DFT results

TiCl4 on TiN(111) with the next N layer replaced by a full layer of O, 1.08 intact molecules per nm²; RPA@PBEsol//r2SCAN+rVV10 (remark: not checked against measurements; an idealized termination); ΔE_ads (negative means binding) -0.41 eV
monoclinic HfO2(010) between TiN(001) electrodes, Hf atom (bonded to 5 O at 1.99 to 2.21 Å and 1 N at 2.17 Å; bonded to the added O; 2.2 Å into the monoclinic HfO2(010) from the electrode's outer plane) at interstitial O (2.1 Å into the monoclinic HfO2(010) from the electrode's outer plane) in a stack; r2SCAN ΔSCF (remark: atoms' shifts narrowly missed their lab check; one small model of the interface; the stack has a lower, rebuilt form; includes a wider rearrangement of the stack; atoms move off their sites; without the defect, a final state screened by an electron from the metal, up to 1 eV under the poorly screened one; a final state screened by an electron from the metal, up to 1 eV under the poorly screened one; the frozen core made Hf's shifts 21% too large in test molecules); Hf 4f core-level shift relative to the same atom in the defect-free structure -0.69 eV
CTa (space group Fm-3m), Ag diffusing interstitially; HSE06 on r2SCAN geometries (remark: not checked against measurements; a hybrid on so coarse a k-mesh is unreliable in a metal); 3D migration barrier 2.86 eV
the reaction COH* → OH* + C* on Rh(111) precovered with 6.0 O per nm², 1.01 nm² cell; rev-vdW-DF2 (remark: not checked against measurements); ΔE_r (each adsorbed species calculated separately) 1.13 eV
Ge on Mo's site in free-standing monolayer 2H-MoTe2; r2SCAN+rVV10 (remark: such values missed their lab check); (−/2−) level relative to the valence band maximum 1.37 eV; (−/2−) level's depth below the conduction band minimum -0.19 eV; ε(-1/-2) − E_vac -3.71 eV
the gas-phase dissociative ionization e⁻ + C5F12 → n-C4F9⁺ + CF3 + 2 e⁻, parent molecule: perfluoropentane; r2SCAN-D4//ωB97X-D3(BJ); thermodynamic threshold energy at 0 K 12.47 eV
OH-covered Cu2O(100) (5.6 bridging OH per nm²), a model for native Cu oxide, reaction aniline → NHPh* + H* (by N-H scission), 1.43 nm² surface unit cell; optB88-vdW//r2SCAN+rVV10 (remark: not checked against measurements); reaction energy from the separated reactants to the adsorbed products -0.85 eV
(001) surface of CuCl2, reaction Cu* + Cl* + C2H6(g) → Cu(C2H5)* + HCl(g) at a top Cu atom (originally bonded to 4 Cl), surface unit cell of 1.67 nm²; RPBE//r2SCAN+rVV10 (remark: not checked against measurements; a lower magnetic state may exist; a state may be metastable; an electron also moves, which the equation doesn't show; its electronic state is in doubt); ΔE of ligand uptake 1.20 eV